Simulation summary

monoclinic Sn₂SiGeN₄ (Cm, monoclinic) by r²SCAN => atomic volume 13.3 Å^3/atom
orthorhombic Ta₅Pt (Cmmm, orthorhombic) by r2SCAN+D3(BJ)-ATM => atomic volume 17.3 Å^3/atom
monoclinic La₂Fe₂Al₂C (C2/m, monoclinic) by MACE-MPA-0 (machine-learned potential) (remark: doubtful: it relaxed to a cell whose proportions differ from the given one's by over 8%) => atomic volume 18.5 Å^3/atom
tetragonal RbKNaReO₄ (I4̄, tetragonal) by r²SCAN => atomic volume 17.8 Å^3/atom
trigonal Li₂IrI₆ (P3̄1m, trigonal) by HSE06+D3(BJ) => atomic volume 28.5 Å^3/atom
Sc6GeSe2S3 (C2/m) by PET-OMat-S (machine-learned potential) => atomic volume 19.3 Å^3/atom
tetragonal PbCuTe₂ (P4/nmm, tetragonal) by r²SCAN => atomic volume 29.3 Å^3/atom
monoclinic Ag₂Cu₃Al₂ (C2/m, monoclinic) by r²SCAN => atomic volume 13.9 Å^3/atom